## Si, H_i–Ag_Si, charge -1, spin 1/2, about Cs symmetry, nucleus: Si with 4 Si at 2.36 to 2.37 Å, 3.84 Å from the atom with the most spin, mean of 2 alike
HSE results
remark: not fully relaxed; the isotropic part lacks core polarization
²⁹Si A-tensor principal component of least magnitude: -24.1 MHz
median-magnitude eigenvalue of A(²⁹Si): -25.0 MHz
²⁹Si HF tensor principal value Aii (largest in magnitude): -37.1 MHz